DFT results

| Formula | Symmetry | System | Functional | Remark | Result |
|---|---|---|---|---|---|
| InGaZnO4 | P2/m | F on O's site next to Li on Zn's site, Ga and Zn ordered in rows, charge +2, spin 1, on the O site with 3 In and 1 Zn at a mean 2.12 Å, about C1 symmetry, nucleus: F with 1 Li at 2.04 Å and 3 In at 2.29 to 2.33 Å, part of the defect, 2.79 Å from the atom with the most spin | r2SCAN on HSE06 geometries | in a test radical the isotropic part was over 25% off the all-electron value | isotropic ¹⁹F hyperfine coupling constant -1.83 MHz; axial component b of the fluorine-19 hyperfine interaction (A∥ = a_iso + 2b) -5.10 MHz |
| bond scission of adsorbed C₂H₆ that gives C₂H₅* and H* on molybdenum (111) | - | - | r2SCAN+rVV10//rev-vdW-DF2 | not checked against measurements | surface reaction energy ΔE, each adsorbate in its own cell -0.52 eV |
| Fe | Im-3m | 1/2⟨111⟩ screw dislocation, Burgers vector 1/2⟨111⟩, line along ⟨111⟩, dipole array with cores 22 Å apart | RPBE | not checked against measurements | (ΔV/V_bulk)_min of the atomic Voronoi cells at the core -0.2 %; maximum Voronoi volumetric strain of an atom in the core, relative to bulk 4.5 % |
| dissociative (e,2e) reaction of gas-phase CHClBr leading to neutral CHBr and the Cl⁺ ion | - | - | B2GP-PLYP-D3(BJ)//ωB97X-D3(BJ) | not checked against measurements; a ground state's spin is unsure | E_th (thermochemical, 0 K) 16.57 eV |
| substrate-free Hf₀.₅Zr₀.₅O₂ film with a thickness of 4 cation layers, cut parallel to the (001) plane of the polar Pca21 crystal | - | 1 × (F⁻ adsorbate on the positive side, substitutional F at an O site on the negative side) per 26 Å² cell, Hf and Zr occupying alternate planes, polar along c | r2SCAN+rVV10 | not checked against measurements; the k-mesh can miss a band edge | electron affinity χ of the positively poled surface, referenced to the bulk conduction band minimum 2.35 eV; electron affinity (EA) based on the bulk conduction band edge, on the face with negative polarisation charge 3.36 eV |
| short-circuited Pt(111)/wurtzite Al₀.₆₇Sc₀.₃₃N(0001)/Pt(111) capacitor | - | 8 cation planes thick, ordered alloy with zigzag chains of the rarer cation, fcc Pt strained to fit the film, abrupt single-domain model, with 2/3 N added for each outermost cation at its top interface, polarized toward the top interface | PBEsol with a finer k-mesh on r2SCAN+rVV10 geometries | the same calculation in HSE06 missed its lab check | Schottky barrier for electrons Φ_Bn (P away from the contact) 1.49 eV; Schottky barrier for electrons Φ_Bn (P toward the contact) 1.87 eV; Schottky barrier for holes Φ_Bp (P away from the contact) 1.32 eV; hole barrier Φ_h at the interface with positive bound polarization charge 0.94 eV |
| non-crystalline Ga-Zn oxide of metal composition Ga:Zn = 1:1 | - | O atom (neighbours Ga at 1.80 Å (which has 4 O), Zn at 1.94 Å (5 O), Zn at 1.96 Å (4 O)), pristine structure from quench run 2 | LAK ΔSCF on r2SCAN geometries | not checked against measurements; a learned potential made the glass | ΔE_B(O 1s) with respect to the pristine-film O average -0.33 eV |
| amorphous 5:1:6 indium-gallium-zinc oxide | - | O atom (bonded to 3 In and 1 Zn; 2.72 Å from the defect) at interstitial H (charge +1; as a hydroxyl; nearest metals Zn at 2.3 Å, Zn at 2.5 Å, In at 2.5 Å, In at 2.7 Å and In at 2.9 Å) | LAK on r2SCAN geometries | such values missed their lab check; a learned potential made the glass; the sign means little, as η is near 1 | ¹⁷O quadrupole coupling constant (C_Q) 1.38 MHz |
| one Ru atom on free-standing pristine monolayer 1H-MoS2, at 6% biaxial tension | - | where it lands, in a periodic sheet of 81 atoms | HSE06+rVV10 on r2SCAN+rVV10 geometries | - | top filled electronic level, measured from the vacuum level on the side where the atom sits -5.52 eV; LUMO energy relative to the vacuum level on the atom's side -4.97 eV |
| gas-phase dissociation Co(NH2)(chd) → Co(chd) + NH2 | - | chd: 1,3-cyclohexadiene | B2GP-PLYP-D3(BJ)//ωB97X-D3(BJ) | not checked against measurements; a ground state's spin is unsure; spin-contaminated | bond dissociation energy at 0 K 3.52 eV |
| amorphous Si₃N₄ with surface densities of 4.3 NH₂ and 4.3 NH per nm² | - | reaction N-H* + AlHMe2 → N-AlHMe* + CH4 (AlHMe2 = hydridodimethylaluminium), 1.16 nm² supercell | ωB97M-V//r2SCAN+rVV10 | not checked against measurements; its edge-sharing tetrahedra may be unusually reactive; one patch of a glass that a learned potential made; the slab has a lower form | ΔE, separated reactants → adsorbed products -2.17 eV; reaction energy from the separated reactants to the separated products -1.97 eV; byproduct desorption energy, E_des 0.21 eV |
| zeta-Nb₂O₅ | - | Zr-for-Nb substitution (Zr_Nb) | DD-RSH-CAM | this method missed its lab check on levels | emission bandwidth at room temperature for electron capture by a center of charge 0 0.80 eV |
| Y + Zr system (two neutral atoms in free space) | - | lowest state found, E(AB) − E(A) − E(B) | scalar-relativistic ωB97M-V | not checked against measurements | interaction energy ΔE_int at 2.2 Å -0.691 eV; interaction energy ΔE_int at 2.4 Å -0.920 eV |
| anion dissociation (PbOCl⁻ → PbO + Cl⁻, gas phase) | - | - | ωB97M-V//ωB97X-D3(BJ) | not checked against measurements; unsure, as CCSD(T) disagrees | dissociation energy at 0 K 1.44 eV |
| non-crystalline In-Zn oxide of metal composition In:Zn = 5:1 | - | O atom (bonded to 3 In at 2.06 to 2.27 Å), pristine structure from quench run 2 | r2SCAN | such values missed their lab check; a learned potential made the glass | ¹⁷O quadrupole coupling constant (C_Q) 5.38 MHz; asymmetry η_Q of the quadrupole coupling tensor 0.41 |
| gas-phase dissociative electron attachment e⁻ + CoCp(C2H4) → Co(C2H4) + Cp⁻ | - | - | ωB97M-V//ωB97X-D3(BJ) | not checked against measurements; a ground state's spin is unsure; spin-contaminated | E_th (thermochemical, 0 K) 2.18 eV |
| the reaction CHCH(C)O* → CHCHO* + C* on Rh(211) | - | - | rev-vdW-DF2 | not checked against measurements | surface reaction energy ΔE, each adsorbate in its own cell -0.89 eV |
| amorphous In-Ga-Zn oxide (In:Ga:Zn = 4:1:1) | - | O atom (bonded to 4 In; to 3 In without the defect; 2.64 Å from the defect) at interstitial H (charge -1; as H on metal; nearest metals In at 1.9 Å, Zn at 2.0 Å, In at 2.0 Å, Ga at 3.2 Å and In at 3.5 Å) | LAK on r2SCAN geometries | such values missed their lab check; a learned potential made the glass; usually not the lowest form at this charge | ¹⁷O quadrupole coupling constant (C_Q) 1.09 MHz |
| the gas-phase reaction SiCl3(CH2CH2CH3) + Si(NH2)(OSiH3)3 → Si(OSiH3)3(NHSiCl2(CH2CH2CH3)) + HCl | - | second reactant: a molecular model of an amino group on oxide; surface modeled: silicon oxynitride | ωB97X-D3(BJ) | - | ΔS_rxn at 298 K and 1 bar -63.3 J/(mol K); zero-point energy correction to the reaction enthalpy -8.5 kJ/mol |
| 180° domain wall on the (100) plane of Pca2_1 ZrO₂ | - | same tetragonal pattern in both domains, half-unit-cell polar-layer offset, 0% strain along a and +3% along b, both perpendicular to the polarization | r2SCAN+rVV10 | not checked against measurements | computed E_gap (of a single domain, on the supercell's k-mesh) 4.31 eV; computed E_gap (with the walls, on the supercell's k-mesh) 4.34 eV; valence-band offset relative to a single domain -0.02 eV; E_c − E_c(single domain) 0.02 eV |
| face-centred cubic Cu(111) / S / face-centred cubic Cu(111) stack with S at 7.5 × 10¹⁴ cm⁻² | - | bottom-up stacking order, aligned close-packed rows, the two electrodes twinned with respect to each other | r2SCAN | this method missed its lab check; an idealized interface; the parted faces rebuild; a lower structure may exist | interface-stack work of separation, weakest plane 1.08 J m-2 |
| wet-chemical oxidation of the Ge-H bond in Ge(GeH₃)₂F-H (cluster model for Ge) with an aqueous H₂O₂ solution | - | concerted oxidation pathway, an alternative to the lowest one located, 3 additional explicit waters, etchant concentration 1 mol/L | r2SCAN-D4/SMD//B3LYP-D4 | this method missed its lab check; ωB97M-V's barriers for Ge and SiGe are far above those from measured etch rates | largest free energy barrier at 25 °C measured from the reactants or any preceding minimum 84.1 kJ/mol |
| an adlayer of NH2 on Al/Co-terminated CoAl(110) | - | 0.91 nm² cell | r2SCAN+rVV10//rev-vdW-DF2 | not checked against measurements; the energy of spin polarization is rev-vdW-DF2's; the slab's lower magnetic state isn't used | average formation energy per adsorbate at a coverage of 9.9 nm⁻², relative to gas-phase NH₃ and H₂ -0.51 eV; average formation energy per adsorbate at a coverage of 11.0 nm⁻², relative to gas-phase NH₃ and H₂ -0.38 eV |
| near-interfacial H_i defect in an a-HfO₂/a-In₂O₃ stack | - | site in a-HfO₂ at 5.4 Å from interface no. 2, bound to 1 O in the +1 state and to 2 Hf in the -1 state | HSE06 | one site in one model; this method missed its lab check | effective correlation energy U for defect charge q = 0 -4.27 eV |
| Cl-atom loss on electron ionization of gaseous SnH₂Cl₂ (products: SnH₂Cl⁺ + Cl + 2 e⁻) | - | - | PBE0-D3(BJ)//ωB97X-D3(BJ) | not checked against measurements | E_th (thermochemical, 0 K) 11.70 eV |
| non-crystalline In-Ga oxide of metal composition In:Ga = 1:5 | - | O atom (bonded to 3 Ga at 1.80 to 1.93 Å), pristine structure from quench run 1 | LAK on r2SCAN geometries | such values missed their lab check; a learned potential made the glass; the sign means little, as η is near 1 | ¹⁷O quadrupole coupling constant (C_Q) -4.96 MHz |
| H-elimination step cyclo[CH(O)CH₂CH₂CHCHCH]* → cyclo[CH(O)CH₂CHCHCHCH]* + H* on an Ru(101̄5) slab | - | - | rev-vdW-DF2 | not checked against measurements | surface reaction energy ΔE, each adsorbate in its own cell -0.49 eV |
| non-crystalline In-Zn oxide of metal composition In:Zn = 1:3 | - | O atom (bonded to 1 In and 3 Zn; 2.97 Å from the defect) at an O vacancy holding one H (charge -1; as H on metal; the missing O was bonded to 1 In and 3 Zn; nearest metals In at 1.4 Å, Zn at 1.8 Å, Zn at 2.1 Å, Zn at 2.7 Å and Zn at 3.3 Å) | r2SCAN | not checked against measurements; a learned potential made the glass; it may ionize in a larger cell; metals trap two of the electrons, and in HSE06 such forms are almost never as stable as charge +1; without the cell's charged background, about 0.2 eV higher per unit of positive charge; with the core hole its sign may differ | initial-state chemical shift of the O 1s binding energy from its mean in the defect-free film -0.14 eV; initial-state oxygen 1s core-electron binding energy minus that of the same atom without the defect -0.11 eV |
| clean (101̄0) face of GaN | - | reaction H2O(g) → OH* + H* (dissociative adsorption; OH goes to the Ga atom and H to the N atom) at two bonded surface atoms (bare Ga and bare N), 1.32 nm² surface cell | RPBE//r2SCAN+rVV10 | not checked against measurements | reaction energy from separated reactants to product -1.92 eV |
| bare W(110) | - | reaction [S]* + Mo(C6H6)2 → [S]Mo(C6H6)* + C6H6 at a full inhibitor layer of butanethiol (bound by BuSH → C4H9* + S* + ½ H2; 2.7 per nm²), 1.48 nm² cell | rev-vdW-DF2//r2SCAN+rVV10 | not checked against measurements; a structure isn't fully relaxed | reaction energy from the separated reactants to the separated products 1.33 eV |
| AlI₃(ads) on Al-terminated CuAl₂(001), θ phase | - | - | detailed balance with unit sticking on RPBE//rev-vdW-DF2 | the same calculation in rev-vdW-DF2 missed its lab check on binding energies; some starts fell apart, so it may be short-lived | log₁₀ of the desorption rate coefficient in s⁻¹ at 200 °C 4.1; log₁₀ of the desorption rate coefficient in s⁻¹ at 300 °C 6.3; log₁₀ of the desorption rate coefficient in s⁻¹ at 400 °C 7.8 |
| amorphous SiO2 with 4.1 OH per nm² | - | reaction [C2F3O2]* + Mo(CO)6 → [C2F3O2]Mo(CO)5* + CO at a full inhibitor layer of CF3COOH (bound by CF3COOH + OH* → C2O2F3* + H2O; 3.4 per nm²), less one molecule per cell,, 1.45 nm² cell | r2SCAN+rVV10 | not checked against measurements; one patch of a glass that a learned potential made; the slab has a lower form | ΔE, separated reactants → adsorbed products 0.58 eV |